According to DFT-r2SCAN, NaPS2 in Cc has an ε∞ (r2SCAN) of 4.80.
According to DFT-r2SCAN, SeS in P3221 has an ε∞ (r2SCAN) of 6.74.
According to DFT-r2SCAN, Mg2GaNbO6 in R3 has an ε∞ (r2SCAN) of 3.95.
According to DFT-r2SCAN, Li2TaNbRh2In2 in R3m has an ε∞ (r2SCAN) of 22.69.
At the DFT-r2SCAN level, Mg2In4Se3S5 in P3m1 shows an ε∞ (r2SCAN) of 5.80.
At the DFT-r2SCAN level, Cs2AgTaTe4 in C2 shows an ε∞ (r2SCAN) of 5.24.
According to DFT-r2SCAN, Y2Ni2O7 in Fd-3m has an ε∞ (r2SCAN) of 10.90.
At the DFT-r2SCAN level, LiGaTi2O6 in P-31m shows an ε∞ (r2SCAN) of 5.44.
According to DFT-r2SCAN, RbNbO3 in Cc has an ε∞ (r2SCAN) of 4.39.
At the DFT-r2SCAN level, C2H4B7N7 in Pm shows an ε∞ (r2SCAN) of 3.48.
At the DFT-r2SCAN level, KVMoO6 in Cc shows an ε∞ (r2SCAN) of 4.75.
At the DFT-r2SCAN level, wolframite InTaO4 in P2/c shows an ε∞ (r2SCAN) of 4.49.